Within PET-OMat-S (machine-learned potential), AlHf in No. 187 is found to have a lowest zone-centre optic mode frequency (negative when imaginary) of 142.8 cm-1. ordered ZnSe0.5Te0.5 in No. 160 was studied in CHGNet 0.3.0 (machine-learned potential), where its lowest zone-centre optic mode frequency (negative when imaginary) equals 37.06 cm-1. NbZrN2 in No. 123 was studied in r²SCAN, where its lowest zone-centre optic mode frequency (negative when imaginary) equals 135.3 cm-1. ordered Cd0.5Zn0.5F2 in No. 65 (P = 6 GPa) was studied in PBEsol, where its lowest zone-centre optic mode frequency (negative when imaginary) equals -69.30 cm-1. Ga2NP in No. 115 (uniaxially strained by -3.6% along [100]) was studied in PET-MAD-S 1.6 (machine-learned potential), where its lowest zone-centre optic mode frequency (negative when imaginary) equals 132.9 cm-1. Within vdW-DF-cx, ordered Mg0.25Cd0.25Zn0.5O in No. 38 (uniaxially strained by +1.6% along [010]) is found to have a lowest zone-centre optic mode frequency (negative when imaginary) of 32.64 cm-1. ThRu2 in Fd-3m (-1% biaxial strain in the (001) plane) was studied in CHGNet 0.3.0 (machine-learned potential), where its lowest zone-centre optic mode frequency (negative when imaginary) equals -82.07 cm-1. Sc2Ge2Te5 in P-3m1 (-1% biaxial strain in the (0001) plane) was studied in LDA, where its lowest zone-centre optic mode frequency (negative when imaginary) equals 39.09 cm-1. Sn2Co3Ag3 in No. 99 was studied in SevenNet-0 (machine-learned potential), where its lowest zone-centre optic mode frequency (negative when imaginary) equals 26.24 cm-1. Na2RbBiI6 in Fm-3m was studied in PBEsol, where its lowest zone-centre optic mode frequency (negative when imaginary) equals -77.03 cm-1. Within PBEsol, CO2 in No. 180 is found to have a lowest zone-centre optic mode frequency (negative when imaginary) of -245.3 cm-1 and a mean electronic dielectric constant ε_∞ of 3.330. Pt3W in No. 139 was studied in EAM (force field), where its lowest zone-centre optic mode frequency (negative when imaginary) equals 84.94 cm-1. Li2RhGa in F-43m was studied in LDA, where its lowest zone-centre optic mode frequency (negative when imaginary) equals 194.2 cm-1. Na2Au in I4/mcm was studied in MACE-MPA-0 (machine-learned potential), where its lowest zone-centre optic mode frequency (negative when imaginary) equals 54.56 cm-1. Within r²SCAN, SnSi11 in No. 115 (+3% equibiaxial strain in (001), other strain components zero) is found to have a lowest zone-centre optic mode frequency (negative when imaginary) of 74.85 cm-1. SiGe in R-3m (-1% uniaxial strain along [11-20]) was studied in GFN1-xTB (tight binding), where its lowest zone-centre optic mode frequency (negative when imaginary) equals 63.89 cm-1.